Computed values

Task: estimate the optB88-vdW//rev-vdW-DF2 result for the step from cyclo[C(CC)CCC(CH)CHCH]* and O* (initial state) to cyclo[C(C)CCC(CC)CHCH]* and OH* (final state) on the Ru(10-15) facet (remark: not checked against measurements).
Answer: energy change of the surface reaction, each species adsorbed on its own 0.59 eV

Task: estimate the LDA result for polar orthorhombic (Pca21) HfO2 with Mn on 6.25% of the cation sites and compensating vacancies on 3.12% of the O sites (stress-free, one quasi-random Hf30Mn2O62 cell, uniform polarization reversal with the polar and spacer layers swapping roles) (remark: the same calculation in r2SCAN+rVV10 missed its lab check; real films switch at far lower fields).
Answer: homogeneous-switching coercive field from the path's steepest slope, forward 13.7 MV/cm and backward-switching intrinsic Ec, from the steepest gradient of the energy–polarization path 8.7 MV/cm

Q: What does RPBE ΔSCF on r2SCAN+rVV10 geometries give for a C atom (bonded to O and 3 C; one of 3 alike) of gaseous tris(tert-butoxo)bismuth (Bi(OtBu)3) (free molecule) (remark: its lab check passed, but lacked some of these elements)?
A: The binding energy Eb of the carbon 1s level with respect to the vacuum level on a scale anchored to one measured peak is 291.53 eV and the C 1s binding energy shift relative to C bonded to 4 H in gas-phase CH4 is 0.69 eV.

Q: What does ωB97M-V//r2SCAN+rVV10 give for the reaction OH* + EtSH → SEt* + H2O (surface group's replacement) on hydroxylated wurtzite ZnO(0001), with 5.6 bridging OH per nm² (1.08 nm² cell) (remark: not checked against measurements; the polar slab has an unscreened field; the product isn't quite the equation's)?
A: The net reaction energy including product desorption, from separated reactants to separated products is -0.66 eV, the reaction energy to the adsorbed product state, referenced to the separated reactants, before desorption is -1.64 eV and the energy of desorption of the gaseous product is 0.98 eV.

Task: estimate the r2SCAN ΔSCF on r2SCAN+rVV10 geometries result for an N atom (bonded to 3 C, and to Mo of the surface) of intact adsorbed NMe3 on bare Mo(110) (coverage 0.89 per nm²) (remark: not checked against measurements).
Answer: core-level N 1s binding-energy shift (relative to N bonded to 3 C in gaseous NMe3, after adding the adsorbate-free surface's work function) 0.26 eV, initial-state part of the N 1s shift (relative to N bonded to 3 C in gaseous NMe3, after adding the adsorbate-free surface's work function) 2.90 eV and final-state (screening) part of the N 1s shift (relative to N bonded to 3 C in gaseous NMe3, after adding the adsorbate-free surface's work function) -2.64 eV

Task: estimate the r2SCAN result for a substitutional indium impurity paired with a substitutional boron impurity in Si (charge 0, C3v symmetry, local vibrational mode: the only one, 2-fold degenerate) (remark: the structure may be metastable in r2SCAN; the ground state's spin is unsure; a nearby empty level may soften the modes too much).
Answer: Δω_harm (¹¹B→¹⁰B at defect B) 25.8 cm⁻¹

Q: What does PBEsol on r2SCAN+rVV10 geometries give for a shorted capacitor of polar (Pca21) Hf0.5Zr0.5O2 (001) on W(110) and under Mo(110) (8 cation planes thick, ordered alloy, bcc W and bcc Mo strained to fit the film, abrupt single-domain model, polarization counted from cubic fluorite, at the top electrode) (remark: the same calculation in r2SCAN+rVV10 missed its lab check; sensitive to the k-mesh; includes any change in the interface's bonding)?
A: The ΔΦB for electrons (P away from electrode − P toward electrode) is 0.25 eV.

Task: estimate the r2SCAN + SOC result for orthorhombic Rh2Si [Pnma] (remark: not checked against measurements).
Answer: ballistic conductance per unit area across the (111) plane 0.488 ×10¹⁵ S/m² and orientation-averaged ballistic conductance per unit area 0.504 ×10¹⁵ S/m²

Task: estimate the HSE06 result for the oxygen vacancy paired with a germanium substitutional on aluminum in corundum (Al2O3) (minimum-energy configuration at every charge state) (remark: not checked against measurements).
Answer: relaxation volume in charge state +1 with the Fermi level at the valence band maximum 1.3 Å³, defect relaxation volume in charge state +1 at EF = E_CBM 9.5 Å³, biaxial strain coefficient of the formation energy ((001) plane, tensile strain positive) in charge state +1, Fermi energy at the valence-band maximum 52 meV/%, minimum ∂E_form/∂ε over orientations, uniaxial tension along [100] with lateral relaxation, charge state +1, Fermi level at Ev -26 meV/% and maximum strain derivative of the defect formation energy over orientations, uniaxial tension along [100], charge state +1, Fermi level at the VBM 58 meV/%

Q: What does LAK on r2SCAN geometries give for a Zn atom (bonded to 4 O at 1.94 to 2.02 Å) (the higher in coupling of 2 such) in non-crystalline In–Ga–Zn oxide with [In]:[Ga]:[Zn] = 5:1:6 (pristine, quenched model 2) (remark: such values missed their lab check; a learned potential made the glass)?
A: The electric quadrupole interaction constant C_Q(⁶⁷Zn) is 31.4 MHz.

Task: estimate the HISS + transition-state theory with a kT/h prefactor result for an O vacancy near the interface of amorphous Al2O3 on bixbyite In2O3(001) (2.4 Å into the bixbyite In2O3 from interface 1, total charge +2, reaction: H in the O vacancy + H on a nearby anion → the vacancy + H2) (remark: one path at one site in one model; not checked against measurements).
Answer: log10(k_reverse [s⁻¹]) at 125 °C, incl. ZPE 10.8 and log10(k_reverse [s⁻¹]) at 400 °C, incl. ZPE 11.9

Task: estimate the rev-vdW-DF2 result for HCOO(ads) on F-precovered Ir(111) with an F areal density of 13.6 × 10^14 cm⁻² (A = 1.03 nm²).
Answer: shortest O-Ir distance (adsorbate O, surface Ir) 2.03 angstrom, length of the O–C bond in the adsorbed state 1.27 angstrom and length of the C–H bond in the adsorbed state 1.10 angstrom

Q: What does r2SCAN give for Cl substituting for Mo at the (114)[1-10] symmetric tilt grain boundary in C11b MoSi2 (substituting on the most open Mo site, one solute atom per 0.81 nm²) (remark: not checked against measurements; the solute relaxes over 1 Å off that site)?
A: The ΔE_seg from a substitutional site in bulk MoSi2 (negative = attractive) is -2.34 eV.

Q: What does transition-state theory on rev-vdW-DF2//r2SCAN+rVV10 give for the reaction [C2H3O2]* + Hf(NEtMe)4 → NEtMe* + [C2H3O2]Hf(NEtMe)3 (Hf(NEtMe)4 = tetrakis(ethylmethylamido)hafnium) at a full inhibitor layer of acetic acid (bound by AcOH + OH* → C2H3O2* + H2O; 3.4 per nm²), less one molecule per cell, on a-SiO2 with an OH site density of 4.1 sites/nm² (1.45 nm² slab cell, gas phase at 10 Pa) (remark: not checked against measurements; from a constrained structure, not a true saddle; one patch of a glass that a learned potential made; the slab has a lower form; with estimated vibrations)?
A: The log10 of the net rate per site in s⁻¹ at 150 °C, ignoring competing reactions is -7.9, the log10 of the net rate per site in s⁻¹ at 250 °C, ignoring competing reactions is -7.9 and the log10 of the net rate per site in s⁻¹ at 350 °C, ignoring competing reactions is -7.9.

Q: What does optB88-vdW//rev-vdW-DF2 give for monoclinic Br4Zr [P2/c] (remark: not checked against measurements; has imaginary modes)?
A: The Gibbs formation energy at 200 °C under 1 bar Br2, from solid Zr, harmonic phonons is -1.432 eV per atom, the Gibbs formation energy at 300 °C under 1 bar Br2, from solid Zr, harmonic phonons is -1.372 eV per atom and the Gibbs formation energy at 400 °C under 1 bar Br2, from solid Zr, harmonic phonons is -1.313 eV per atom.

Q: What does HSE06 give for charge-compensated wurtzite GaN with 4.17% of the cation sites and 4.17% of the N sites vacant (Ga46N46 cell at its equilibrium lattice parameters) (remark: the same calculation in r2SCAN+rVV10 missed its lab check)?
A: The ε∞ (E ⊥ c) is 5.07 and the electronic contribution-only relative permittivity ε∞,33, 3 ∥ c is 5.13.

Q: What does rev-vdW-DF2//r2SCAN+rVV10 give for the reaction Hf(NMe2)4 → HfC8H24N4(H)* (in which the surface's O-H bond parts, with what it took from the surface in brackets; Hf(NMe2)4 = tetrakis(dimethylamido)hafnium) at a full inhibitor layer of (dimethylamino)trimethylsilane (bound by SiMe3(NMe2) + H* → SiC3H9* + C2H7N; 2.5 per nm²) on a-HfO2 with an OH site density of 6.7 sites/nm² (supercell area of 1.19 nm²) (remark: not checked against measurements; a product has no bond to the surface, and might desorb; one patch of a glass that a learned potential made)?
A: The reaction energy from the separated reactants to the adsorbed products is -0.58 eV.

Q: What does RPBE give for the coincidence interface of Ir(111) with N-terminated wurtzite AlN(000-1) (4:3 lattice match, 30° rotation, strains of 1% and 1% in AlN) (remark: not checked against measurements; an idealized interface; its electronic or magnetic state is unsure)?
A: The cleavage energy within the Ir, with the interfacial Ir layer remaining attached is 4.22 J m⁻².

Task: estimate the r2SCAN result for an In atom (bonded to 5 O; 3.97 Å from the defect) at an O vacancy (charge +2; the missing O was bonded to 2 Ga and 1 Zn; nearest metals Ga at 2.3 Å, Ga at 2.8 Å, Zn at 3.4 Å and In at 4.0 Å) in low-density a-InGaZnO4 (ρ = 5.24 g/cm³) (remark: not checked against measurements; a learned potential made the glass; without the cell's charged background, about 0.2 eV higher per unit of positive charge; with the core hole its sign may differ).
Answer: initial-state In 1s core-level binding energy shift relative to the In average in the defect-free film -0.22 eV and initial-state In 1s core-level binding energy shift relative to the same atom in the defect-free structure 0.13 eV

Task: estimate the PBE0-D3(BJ) result for gaseous Ru(CO)4(PF3).
Answer: dipole moment μ 0.19 D, E(HOMO) -6.98 eV, theoretical E_gap (HOMO-LUMO) 5.42 eV, ZPVE 115.7 kJ mol⁻¹, S°(298 K) 514 J/(mol K) and harmonic vibrational frequency of the most intense IR band 2137 cm⁻¹

Q: What does r2SCAN give for Cl on S's site next to interstitial H in zinc-blende ZnS [F-43m] (in its lowest form at each charge) (remark: not checked against measurements)?
A: The minimum principal component of the elastic dipole tensor for q = 0 (positive = expansive) is -0.1 eV, the middle principal value of the elastic dipole tensor Pij at q = 0 (positive = expands the crystal) is 6.5 eV and the maximum eigenvalue of the elastic dipole tensor Pij for q = 0 (positive = expansive) is 6.5 eV.

Q: What does scalar-relativistic r2SCAN give for an isolated pair of neutral Na and Sc atoms (lowest electronic state found, positive if the Sc end is positive)?
A: The electric dipole moment μ(r = 2.6 Å) is -2.32 D and the electric dipole moment μ(r = 2.8 Å) is -1.54 D.

Task: estimate the harmonic transition-state theory on RPBE//rev-vdW-DF2 result for SiHCl* → SiCl* + H* on the Si-terminated NbSi2(10-12) surface.
Answer: log10(k1/s⁻¹), forward step, T = 200 °C 11.9, log10(k1/s⁻¹), forward step, T = 300 °C 12.1, log10(k1/s⁻¹), forward step, T = 400 °C 12.3 and log10(k_rev/s⁻¹) at 300 °C, per site at unit coverages 9.4

Task: estimate the r2SCAN result for F on O's site next to Li on Ga's site in beta-Ga2O3 [C2/m] (in its lowest form at each charge) (remark: not checked against measurements).
Answer: relaxation volume of the defect with charge 0 1.2 Å³

Q: What does B2GP-PLYP-D3(BJ)//ωB97X-D3(BJ) give for the gas-phase dissociation Al(allyl)Me2 → AlMe2 + allyl (remark: not checked against measurements)?
A: The bond cleavage energy at 0 K is 2.89 eV.

Task: estimate the CCSD(T)//ωB97X-D3(BJ) result for the gas-phase dissociative ionization e⁻ + Ru(allyl)Br → RuBr⁺ + allyl + 2 e⁻ (remark: not checked against measurements).
Answer: minimum energy thermochemically required for the reaction at 0 K 11.31 eV

Q: What does B3LYP-D4/C-PCM with no outer waters give for [Ti(C3H6NO2)(OH)3(H2O)]⁰(aq) (distorted octahedral, singlet, ligand bound by 1 amine N and 1 carboxyl O; ligand, in any protonation state: L-alaninate)?
A: The maximum harmonic frequency ω_max is 3832 cm⁻¹.

Task: estimate the r2SCAN result for Ti on Nb's site in Nb [Im-3m] (remark: not checked against measurements).
Answer: dissolution energy of Ti, referenced to bulk Ti 0.09 eV

Task: estimate the r2SCAN + Boltzmann transport with a constant mean free path result for NiPdSi [P-62m] (r2SCAN structure) (remark: this method missed its lab check; the mean Hall coefficient's sign depends on the scattering that is assumed).
Answer: normal Hall coefficient at 295 K (low field along a, negative for n-type conduction) 7.85 ×10⁻¹⁰ m³/C, low-field ordinary Hall coeff. (295 K, B ∥ c, n-type negative) -6.77 ×10⁻¹⁰ m³/C and ordinary ⟨RH⟩ (295 K, B → 0, orientation average) 2.97 ×10⁻¹⁰ m³/C

Task: estimate the HSE06-D3(BJ)//r2SCAN+rVV10 result for the reaction N-H* + Ti(NMe2)4 → N-Ti(NMe2)3* + HNMe2 (first ligand exchange) on β-Si3N4(0001) terminated with 6.0 NH2 and 6.0 NH groups per nm² (surface supercell of 1.50 nm²) (remark: not checked against measurements).
Answer: binding energy before reaction (negative if bound) -0.89 eV, net reaction energy including product desorption, from separated reactants to separated products -0.49 eV, E_rxn at the most stable site found (separated products vs. separated reactants) -0.50 eV and reaction energy to the adsorbed product state, referenced to the separated reactants, before desorption -0.10 eV

Q: What does r2SCAN give for Os [P63/mmc] (r2SCAN structure)?
A: The ballistic conductance per unit area across the (0001) plane is 1.43 ×10¹⁵ S/m², the ballistic conductance per unit area across the (10-10) plane is 1.12 ×10¹⁵ S/m², the ballistic conductance per unit area across the (11-20) plane is 1.18 ×10¹⁵ S/m² and the ballistic conductance per unit area across the (10-11) plane is 1.33 ×10¹⁵ S/m².

Q: What does optB88-vdW//rev-vdW-DF2 give for the surface step W(CH2)(ads) → W(ads) + CH2(ads) on tetragonal-phase WSi2(112) with Si termination (remark: the same calculation in rev-vdW-DF2 missed its lab check)?
A: The barrier height from the adsorbed reactant to the transition state is 1.34 eV.